First-principles data

Hf5NiSn3 (space group P6_3/mcm, hexagonal), element: Ni, hole: whole; r2SCAN, with a whole hole; energy of the first inflection in the nickel K-edge XANES in the full core-hole (FCH) approximation 8340.4 eV; full-core-hole first-peak position in Ni 1s XAS 8341.4 eV; σ_abs at the first Ni K-edge XAS peak (FCH) 0.0147 Mb; Ni K-edge XANES main peak position with a full core hole 8360.8 eV